Formula	Symmetry	Case	Method	Computed VBM–CBM gap [eV]
Rh2MoWO10	Pmm2, No. 25	-	PBEsol	0.00
BaPd2Ga(10-10) slab	P6_3/mmc, No. 194	t_film = 7.6 Å	r²SCAN	0.00